First-principles data

crystal & case & theory & remark & result \\
\hline
AlH$_{2}$(CH$_{2}$CHCH$_{2}$) adsorbed on the (10-11) facet of Ni$_{2}$Al$_{3}$ with Al as the terminating layer & - & rev-vdW-DF2 & - & minimum Al-Al bond length between adsorbate and surface 2.64 Å; minimum bond length from adsorbed-species aluminum to surface nickel 2.69 Å; minimum bond length from adsorbed-species carbon to surface aluminum 2.06 Å; minimum bond length from adsorbed-species hydrogen to surface aluminum 1.73 Å; maximum C-C bond length within the adsorbate 1.55 Å; Al–C bond length in the adsorbate 1.98 Å \\
Al(N(CH3)2)3 adsorbed on Al-terminated RuAl(100) precovered with 11.2 F per nm² & supercell area of 1.61 nm² & rev-vdW-DF2 & the layer rearranges into a higher form than its reference, and a lower one may exist; the search may have missed a lower arrangement of the layer & minimum Al-Al bond length between adsorbate and surface 3.17 Å; minimum bond length from adsorbed-species nitrogen to surface aluminum 2.01 Å; largest Al-N bond length inside the adsorbate 2.00 Å; largest C-N bond length inside the adsorbate 1.50 Å \\
Al(C$_{2}$H$_{5}$)$_{3}$ adsorbed on the (100) facet of NiAl with Al as the terminating layer & - & rev-vdW-DF2 & some starts fell apart, so it may be short-lived & minimum Al-Al bond length between adsorbate and surface 2.52 Å; minimum bond length from adsorbed-species carbon to surface aluminum 2.20 Å; minimum bond length from adsorbed-species hydrogen to surface aluminum 2.02 Å; largest Al-C bond length inside the adsorbate 2.24 Å; length of the C–C bond in the adsorbed state 1.54 Å \\
Al(N(CH$_{3}$)$_{2}$)2I adsorbed on Al-terminated D0₂₃-ZrAl$_{3}$(110) & - & rev-vdW-DF2 & some starts fell apart, so it may be short-lived & minimum Al-Al bond length between adsorbate and surface 2.81 Å; minimum bond length from adsorbed-species aluminum to surface zirconium 2.94 Å; minimum bond length from adsorbed-species nitrogen to surface aluminum 2.02 Å; largest Al-N bond length inside the adsorbate 2.03 Å; largest C-N bond length inside the adsorbate 1.49 Å; Al–I bond length in the adsorbate 2.64 Å \\
Al(CH3)3 adsorbed on Al/Ir-terminated IrAl(110) precovered with 9.8 F per nm² & 1.02 nm² cell & rev-vdW-DF2 & the surface itself rearranges; the layer rearranges into a higher form than its reference, and a lower one may exist; an adsorbed state may be short-lived; it may split as it lands; the layer has a lower arrangement that the search missed; the search may have missed a lower arrangement of the layer; may include a further rebuilding of the surface & minimum Al-Al bond length between adsorbate and surface 2.88 Å; minimum bond length from adsorbed-species aluminum to surface iridium 2.89 Å; minimum bond length from adsorbed-species carbon to surface iridium 2.22 Å; largest Al-C bond length inside the adsorbate 2.38 Å \\